{"formula": "C15 Laves phase CeIr₂", "xc": "DFT-PBE", "density of states within about 0.4 eV of the Fermi level [states/eV per atom]": 1.694}
{"formula": "Mg₆GaSb", "sg": "Pmm2", "case": "neutral Mg vacancy defect (site 4 of 4), 32-atom cell", "xc": "DFT-PBE", "density of states within about 0.4 eV of the Fermi level [states/eV per atom]": 0.438}
{"formula": "MoN", "sg": "P6₃/mmc", "case": "O atom occupying a N lattice site, 6.25% O", "xc": "DFT (LDA)", "density of states within about 0.4 eV of the Fermi level [states/eV per atom]": 0.480}
{"formula": "Ta₅NbN₃", "sg": "Cm", "case": "P atom occupying a N lattice site (site 2 of 2), 1 in 9", "xc": "r²SCAN+D3(BJ)-ATM", "density of states within about 0.4 eV of the Fermi level [states/eV per atom]": 0.389}
{"formula": "B1 ZnSe", "xc": "DFT-PBEsol", "remark": "doubtful", "density of states within about 0.4 eV of the Fermi level [states/eV per atom]": 0.250}
{"formula": "α-LiBi", "xc": "DFT-PBEsol", "density of states within about 0.4 eV of the Fermi level [states/eV per atom]": 0.329}
{"formula": "NbWSSe₃", "sg": "P3m1", "case": "I atom occupying a Se lattice site (site 1 of 3), 1 in 12", "xc": "PBE+D3(BJ)", "density of states within about 0.4 eV of the Fermi level [states/eV per atom]": 0.320}
{"formula": "LiAuSn", "sg": "P63/mmc", "case": "Cd substituting for Au, 25% Cd", "xc": "r²SCAN+rVV10", "density of states within about 0.4 eV of the Fermi level [states/eV per atom]": 0.289}
{"formula": "Hf₄AlGe", "sg": "I422", "xc": "DFT (LDA)", "density of states within about 0.4 eV of the Fermi level [states/eV per atom]": 0.697}
{"formula": "Sn₄Ge₅Si₅", "sg": "P1", "case": "neutral Sn antisite on the Ge site (site 3 of 5), 28-atom cell", "xc": "DFT (LDA)", "density of states within about 0.4 eV of the Fermi level [states/eV per atom]": 0.053}
{"formula": "Ti₂Ni₂PtSi", "sg": "P2₁/m", "xc": "DFT-PBEsol", "density of states within about 0.4 eV of the Fermi level [states/eV per atom]": 0.800}
{"formula": "InGa₂P₂Bi", "sg": "P3m1", "case": "neutral Ga interstitial, 24-atom cell", "xc": "DFT-PBEsol", "density of states within about 0.4 eV of the Fermi level [states/eV per atom]": 0.174}
{"formula": "MoNbSe4", "sg": "P-6m2", "xc": "rev-vdW-DF2", "density of states within about 0.4 eV of the Fermi level [states/eV per atom]": 0.402}
{"formula": "Hf₃Fe₃PbGe₂", "sg": "P6̄2m", "xc": "DFT-PBE", "density of states within about 0.4 eV of the Fermi level [states/eV per atom]": 0.737}
{"formula": "Pd5CdAs", "sg": "P4/mmm", "case": "neutral Cd interstitial, 28-atom cell", "xc": "DFT-PBE", "density of states within about 0.4 eV of the Fermi level [states/eV per atom]": 0.312}
{"formula": "PbCdTe₂", "sg": "R3̄m", "case": "neutral Pb antisite on the Cd site, 28-atom cell", "xc": "DFT-PBE", "density of states within about 0.4 eV of the Fermi level [states/eV per atom]": 0.131}
{"formula": "Rh₂CuAl", "sg": "Pmm2", "xc": "RPBE", "density of states within about 0.4 eV of the Fermi level [states/eV per atom]": 0.855}
{"formula": "CoNi", "sg": "R3̄m", "xc": "DFT-r2SCAN", "density of states within about 0.4 eV of the Fermi level [states/eV per atom]": 1.005, "spin polarisation near the Fermi level [%]": -75.93, "largest spin moment on one atom [μB]": 1.906, "measured": "CoNi (Fm-3m): ordered moment 1.8 μB (for Co, neutron diffraction)"}
{"formula": "B2 TiRu", "sg": "Pm3̄m", "xc": "DFT-PBE", "density of states within about 0.4 eV of the Fermi level [states/eV per atom]": 0.299}
{"formula": "TaNbVN3", "sg": "P3m1", "xc": "DFT-r2SCAN", "density of states within about 0.4 eV of the Fermi level [states/eV per atom]": 0.114}
{"formula": "CoNiSi4", "sg": "P4/mmm", "xc": "DFT-r2SCAN", "density of states within about 0.4 eV of the Fermi level [states/eV per atom]": 0.180}
{"formula": "hP12-WB₂", "case": "O atom occupying a B lattice site (site 3 of 3), 1 in 32", "xc": "DFT-PBEsol", "density of states within about 0.4 eV of the Fermi level [states/eV per atom]": 0.308}
{"formula": "WN", "sg": "P6₃mc", "xc": "PW91", "density of states within about 0.4 eV of the Fermi level [states/eV per atom]": 0.654}
{"formula": "MgLi₂In", "sg": "I4/mmm", "xc": "DFT-PBE", "density of states within about 0.4 eV of the Fermi level [states/eV per atom]": 0.313}
{"formula": "Hf3TiN4", "sg": "R-3m", "case": "C substituting for N (next to 6 Hf), 25% C", "xc": "rSCAN", "density of states within about 0.4 eV of the Fermi level [states/eV per atom]": 0.294}
{"formula": "HfAl₃", "sg": "C2/m", "case": "neutral Hf vacancy defect, 32-atom cell", "xc": "DFT-PBE", "density of states within about 0.4 eV of the Fermi level [states/eV per atom]": 0.302}
{"formula": "A15 Ta₃Sb", "xc": "DFT-r2SCAN", "density of states within about 0.4 eV of the Fermi level [states/eV per atom]": 0.412}
{"formula": "MgMn₆Sn₅Ge", "sg": "P6mm", "xc": "DFT-PBEsol", "density of states within about 0.4 eV of the Fermi level [states/eV per atom]": 0.610, "spin polarisation near the Fermi level [%]": -24.91, "largest spin moment on one atom [μB]": 2.314, "energy of mixing from MgMn6Sn6 and MgMn6Ge6 in the P6/mmm structure [meV/atom]": 38.26}
{"formula": "PtSSe", "sg": "P2₁/m", "xc": "rSCAN", "remark": "doubtful: the average over energy may be far from the value at the Fermi level itself, and can even change the other way", "density of states within about 0.4 eV of the Fermi level [states/eV per atom]": 0.163}
{"formula": "Zr₂CS MAX phase", "case": "neutral Zr vacancy defect, 32-atom cell", "xc": "revPBE", "density of states within about 0.4 eV of the Fermi level [states/eV per atom]": 0.255}
{"formula": "TiVSi₄", "sg": "P2₁/m", "case": "W atom occupying a vanadium lattice site, 1 in 4", "xc": "LAK", "density of states within about 0.4 eV of the Fermi level [states/eV per atom]": 0.432}
{"formula": "TaSiC₂", "sg": "P3m1", "xc": "DFT-r2SCAN", "density of states within about 0.4 eV of the Fermi level [states/eV per atom]": 0.266}